DFT results

We ran r2SCAN on Sr2Mg6Si3 (space group P-62m) and found that its average partial charge on strontium by Bader partitioning is 1.36 e, its average partial charge on magnesium by Bader partitioning is 1.28 e and its average partial charge on silicon by Bader partitioning is -3.00 e.